Computed values

RPBE-D3//r²SCAN+rVV10 gives aniline adsorbed on Si0.5Ge0.5(100)-(2×1), with one H on each dimer atom (coverage 0.82 per nm², intact) (remark: not checked against measurements; one random arrangement of the alloy) an adsorbate binding energy Eb (more negative = stronger binding) of -0.41 eV.
DFT-r2SCAN gives a free-standing 1.07 nm thick (111) film of NiAl (space group Pm-3m) (13 atomic layers, both faces Al-terminated, with 7.1 O atoms/nm² adsorbed in an ordered layer on the top face, 300 K, current along [1-21]) (remark: not checked against measurements) a G_ball/W of 6.79 G₀/nm, an area-normalized ballistic conductance of 0.490 ×10¹⁵ S/m², a ballistic conductance per area normalized to the bulk value of 0.468, a σ/σ_bulk (same constant τ) of 0.382 and a ballistic conductance ratio G/G_clean (same crystallographic direction) of 0.722.
DFT-HSE06 gives N at the O position paired with N at the O position (NO–NO) in monoclinic hafnium dioxide (charge +1, spin 1/2, on the O site with 3 Hf at a mean 2.08 Å and the O site with 3 Hf at a mean 2.08 Å, about C1 symmetry, nucleus: Hf with 6 O at 2.05 to 2.25 Å and 1 N at 2.19 Å, 2.19 Å from the atom with the most spin) (remark: the isotropic part lacks core polarization) an A_iso(¹⁷⁷Hf) of -10.6 MHz and a ¹⁷⁷Hf dipolar HFC A_dip (A∥ = A_iso + 2A_dip) of 0.76 MHz.
r²SCAN+rVV10 gives the etch step (*CH2)SiF2(CH3) + HF(g) + NH3(g) → *CH3 + NH3(g) + SiF3(CH3)(g) (HF breaking the last Si-C back bond, with NH3 as the proton's relay) on hydroxylated (101) face of α-cristobalite (SiO2) bearing 4.9 Q³ silanols per nm² (1.63 nm² slab model) (remark: a lower adsorbed state, with the proton already passed, may exist; the saddle covers only a later part of the step) a vibrational zero-point correction to ΔE‡ with respect to the pre-reaction adsorption complex of -0.03 eV.
ωB97X-D3(BJ) gives gaseous S2F10⁻ (doublet, anion of: disulfur decafluoride) a zero point energy (ZPE) of 0.795 eV.
r²SCAN+rVV10 gives the reaction SiCl4 → SiCl3* + Cl* (dissociative adsorption) on Mo(110) clean surface (lateral cell area of 1.12 nm²) (remark: other bonds change too) a zero-point vibrational contribution to the energy of reaction, with the separated reactants as the zero of energy and the product as the final state of 0.00 eV.
DFT-r2SCAN predicts that Si at the B position (SiB) in zinc-blende boron nitride (charge -1, atom: Si with 4 N at 1.69 to 1.77 Å and 2 B at 2.07 Å, part of the defect) has a Si Bader charge q (ground state) of 3.05 e.
PBEsol ΔSCF on r²SCAN+rVV10 geometries gives a Ga atom (bonded to 3 N of the surface) of reacted GaMe3 (split into Ga (on N) and 3 × CH3 (on Si)) on bare β-Si3N4(0001) (coverage 0.67 per nm²) (remark: not checked against measurements; the surface is metastable, as it has a lower form; other products may be lower) a Ga 2p3/2 BE shift vs. Ga with 3 C neighbors in gaseous Me3Ga of 0.66 eV.
HSE06 (partly with r²SCAN force constants) + T-matrix and Boltzmann transport predicts that Na at an interstitial site (Na_i) in 3C-carborundum (space group F-43m, no. 216) (defects of charge +1, ignoring scattering from mobile carriers) (remark: the same calculation in r2SCAN missed its lab check on dopants that give free carriers; the defect's scattering is probably a little low; may not be converged in the phonon mesh) has a lattice contribution to the thermal conductivity at 300 K with 1 × 10¹⁷ defects per cm³ of 540 W/m-K, a lattice thermal conductivity at 300 K for a defect concentration of 1 × 10¹⁸ cm⁻³ of 532 W/m-K, a κ_lat(300 K) at a defect concentration of 1×10¹⁹ cm⁻³ of 468 W/m-K, a κL at 300 K with 1 × 10²⁰ defects/cm³ of 286 W/m-K and a phonon heat conductivity for 1 × 10²¹ defects per cubic centimeter at 300 K of 132 W/m-K.
transition-state theory on rev-vdW-DF2//r²SCAN+rVV10 gives H2 adsorbed on amorphous Ta2O5 with 4.7 OH per nm², carrying the product of O-H* + Ru(dmbd)(CO)3 → O-Ru(CO)3(dmbd·H)* (1.27 nm² cell, gas at 10 Pa) (remark: not checked against measurements; one patch of a glass that a learned potential made; the precursor's own reaction is doubtful; the slab has a lower form) a log10(equilibrium coverage) of the molecularly adsorbed species at 250 °C, as a fraction of sites and with reactions neglected of -7.2.
DFT-HSE06 predicts that Ge on Y's site in orthorhombic YF3 (space group Pnma) has a nearest-neighbor Ge-F distance (charge state -3) of 2.24 angstrom and a magnitude of the Ge displacement from its lattice site for defect charge -3 of 0.75 angstrom.
ωB97M-V//ωB97X-D3(BJ) predicts that gaseous TaF5(thf) (name: pentafluoro(tetrahydrofuran)tantalum) has an adiabatic minus vertical energy of the cation (relaxed cation is a loose complex of fragments) of -1.01 eV.
DFT-r2SCAN gives an O atom (bonded to 3 Ga; 3.49 Å from the defect) at interstitial H (charge -1; as H on metal; nearest metals Ga at 1.6 Å, In at 2.5 Å, Ga at 3.0 Å, Ga at 3.2 Å and Ga at 3.5 Å) in amorphous InGaO_x (In/Ga = 1/5) (remark: such values missed their lab check; a learned potential made the glass; usually not the lowest form at this charge) a ¹⁷O C_Q of 5.76 MHz and a quadrupolar asymmetry parameter ηQ of 0.67.
PBEsol + harmonic transition-state theory on rescaled r²SCAN geometries and vibrations gives P_i migration in titanium monoaluminide (TiAl) (space group P4/mmm, no. 123) (along [001], where transport is fastest, 1 bar P2 atmosphere, treated as an ideal dilute solution without compound formation) (remark: not checked against measurements; run without spin, though r2SCAN would give the crystal moments; beyond the dilute limit, so only a formal value) a common logarithm of the permeability coefficient in atoms per metre per second at 100 °C of 1.0.
rev-vdW-DF2 predicts that As on S's site in free-standing monolayer GaS (remark: such values missed their lab check) has a transition level ε(0/1+) measured from the VBM of -0.09 eV, a transition level ε(0/1+) measured down from the CBM of 2.52 eV, an ε(+1/0) vs. vacuum of -6.54 eV, a transition level ε(1−/0) measured from the VBM of 0.90 eV, a transition level ε(1−/0) measured down from the CBM of 1.53 eV and an ε(0/-1) vs. vacuum of -5.55 eV.
HSE06 on r²SCAN geometries gives an O atom (bonded to 2 In and 1 Zn; 3.15 Å from the defect) at an O vacancy (charge +2; the missing O was bonded to 1 In, 1 Ga and 2 Zn; nearest metals Zn at 2.3 Å, In at 2.7 Å, Zn at 2.7 Å, Ga at 2.9 Å and Ga at 3.3 Å) in amorphous In-Ga-Zn oxide (In:Ga:Zn = 3:1:2) (remark: such values missed their lab check; a learned potential made the glass) a ¹⁷O C_Q of 4.76 MHz.
scalar-relativistic r²SCAN predicts that a free pair of neutral silicon and tantalum atoms (pair potential normalized to the Coulomb repulsion of the bare nuclei, lowest electronic state obtained) (remark: not checked against measurements) has a screening function at an interatomic distance of 0.6 Å of 0.0323, a screening function at an interatomic distance of 0.7 Å of 0.0221 and a screening function at an interatomic distance of 0.8 Å of 0.0157.
HSE06 on r²SCAN+rVV10 geometries gives a head-to-tail 90° (101) domain wall in tetragonal PbTiO3 containing a substitutional K_Pb defect (q = -1, defect at (x, y, z) = (0, 0, 0) in the nonpolar parent cell, 1 defect/89 Å² of DW) (remark: not checked against measurements; the periodic cell distorts the wall's potential step; uncorrected for its images' field, which can attract the wall) a trapping energy of the defect at the domain wall, positive if attractive of 0.075 eV and an absolute value of the defect energy difference between the two domains of 0.005 eV.
DFT-r2SCAN gives off-center substitutional N at the Si site in hafnium monosilicide (HfSi) (space group Pnma, no. 62) a defect relaxation volume (192-site supercell) of -2.3 Å3, a shortest defect–Hf distance of 2.03 angstrom, a N defect-atom offset from the site center, Δr of 0.86 angstrom and a Bader charge of the N defect atom of -1.74 e.
ωB97M-V/SMD//B3LYP-D4 predicts that the aqueous cleavage of the Si-Si bond of Si(OH)F-Si on an edge of a ten-atom cage cut from silicon and capped with H, as on a (100) face (a cluster model of silicon) by HF2⁻ (3 further explicit waters, etchant at 1 mol/L, associative path) (remark: this method missed its lab check) has a Δ‡G at 25 °C (greatest increase from the reactants or any preceding local minimum) of 27.7 kJ/mol, a log10 of the pseudo-first-order Eyring rate constant per bond in s⁻¹ at 25 °C and 1 mol/L etchant of 7.9 and a decimal logarithm of the second-order Eyring rate coefficient per bond in dm³ mol⁻¹ s⁻¹ at 25 °C and infinite dilution of 7.9.
r²SCAN on HSE06 geometries predicts that H at an interstitial site paired with Li at the Zn position (H_i–Li_Zn) in indium gallium zinc oxide (InGaZnO4) (space group P2/m, no. 10) (Ga and Zn ordered in rows, charge +1, spin 1/2, about C1 symmetry, nucleus: Ga with 5 O at 1.85 to 2.11 Å, 1.97 Å from the atom with the most spin) has an e²qQ/h for ⁶⁹Ga of 18.8 MHz and a Voronoi spin population of the atom of -0.009 electrons.
DFT (LDA) gives wurtzite Al0.67Sc0.33N doped with 4.17% In on the cation sites (0 GPa, Al30Sc16In2N48 quasirandom supercell, single configuration) a basal-plane static dielectric constant at fixed strain of 9.93 and a clamped static relative permittivity along the c axis of 13.82.
optB88-vdW//r²SCAN+rVV10 gives the reaction nPrCOOH → C4H7O2* + H* (by C-H scission; nPrCOOH = butanoic acid) on clean Ru(0001) surface (slab cell with a surface area of 1.01 nm²) (remark: not checked against measurements) a reaction energy from the separated reactants to the adsorbed products, with the surface annealed of -1.34 eV.
DFT (LDA) gives layered hexagonal AlN (layers constrained to be planar) with 50% of the cations replaced by Sc atoms that fill adjacent basal planes one after another (supercell of Al24Sc24N48, σij = 0 for all components) a lattice constant a of 3.523 angstrom and a c lattice parameter of 4.194 angstrom.